Calculated properties

SCAN+rVV10 run on LiZrPtGa in F-43m, +4.5% biaxial strain in the (001) plane, other dimensions held finished: E_strained − E_unstrained = 58.02 meV atom⁻¹, mean in-plane stress σ_∥ (positive = tensile) = 12.32 GPa